Computed values

| crystal | symmetry | method | result |
|---|---|---|---|
| Nb2N3 | Immm | r²SCAN | theoretical density 6.28 g cm⁻³; formation energy ΔEcp relative to the most competing phases 28 meV/atom; crystal binding energy relative to isolated atoms 6.56 eV per atom; N(EF) 0.26 per eV per atom |
| Ti3Y2O9 | Pna2_1 | HSE | calculated band-gap energy 3.91 eV |